First-principles data

Compound & Case & Theory & Remark & Specific resistance added to the clean boundary's [fΩ m²] & Specific resistance [fΩ m²] & Mean electron reflection probability [%] & Landauer conductance per area [×10¹⁵ S/m²] \\
\hline
Zn at the symmetric Σ11 (113)[1$\bar{1}$0] tilt GB in face-centered cubic Al & solute in place of Al, solute density per area 2.52 nm⁻² & PBEsol + Landauer transport & the same calculation in r2SCAN missed its lab check on pure metals' clean boundaries; may not be converged & 0.023 & 0.313 & 32.2 & 1.029 \\
P segregated to the Σ3 (112)[1$\bar{1}$0] coherent twin STGB in body-centred cubic W & solute in place of W, solute density per area 8.13 nm⁻² & r2SCAN + Landauer transport & this method missed its lab check on pure metals' clean boundaries; the solute changed the boundary's structure; may not be converged & 0.938 & 1.93 & 61.8 & 0.3199 \\